DFT results

compound & symmetry & method & result \\
\hline
rhombohedral AgYOS & R$\bar{3}$m & r2SCAN & volume per atom 17 A^3/atom \\
Sc4AgAl3 & P4/mmm & r2SCAN & real dielectric function ε$_1$(633 nm) -3.4; Im(ε) at 633 nm 23 \\